Computed values

An Au substitutional on Sn (Au_Sn) in tetragonal rutile stannic oxide (under the most favorable growth conditions for the defect) was studied in r2SCAN with HSE06 band edges (remark: further charges may be stable), where its E_form at the VBM (q = +1) equals 1.31 eV and its E_form at the VBM (q = -1) equals 6.02 eV.
Within DFT-HSE06, the (100) In2SiS3 surface [P-1, No. 2] (top layer In, then S, from the bulk band edges) is found to have an ionization potential (IP) of 5.04 eV.
Within DFT-HSE06, antisite Si on the Se sublattice (Si_Se) in olivine-type Mg2SiSe4 (crystallographic site 8d, x/a = 0.17, y/b = 0.52, z/c = 0.25) (remark: further charges may be stable) is found to have a trap level E_t − E_v (4+/2+) of 0.14 eV, a trap depth E_c − E_t (4+/2+) of 2.93 eV, a trap level E_t − E_v (2+/+) of 1.20 eV, a trap depth E_c − E_t (2+/+) of 1.87 eV, a trap level E_t − E_v (+/0) of 1.38 eV and a donor ionization energy (+/0) of 1.69 eV.
A small hole polaron in AlZnLa3S7 [P63, No. 173] was studied in DFT-r2SCAN (remark: no self-trapped carrier was found), where its polaron self-trapping energy equals 0.00 eV.
A chemically disordered alloy of Nb0.5Cr1.5B3 [Cmcm, No. 63] was studied in DFT-r2SCAN, where its average Cr–B bond length equals 2.30 Å and its average Nb–B bond length equals 2.35 Å.
Within r2SCAN+rVV10, the (010) face of stannous oxide (SnO) [Pmn21, No. 31] (top layer Sn, then O, from the bulk band edges) is found to have an electron affinity χ of 3.44 eV. Experiment gives SnO (P4/nmm) an electron affinity of 3.8 eV (printed film about 4 nm thick, UPS).
The (211) surface of Ba [Im-3m] (ending in Ba over Ba) was studied in DFT-r2SCAN, where its E_surf equals 0.40 J/m^2.
Within DFT-r2SCAN, the (100) Ir2CaO6 surface [Pnma, No. 62] (top layer 2 O, then O) is found to have an E_vac − E_F of 6.76 eV.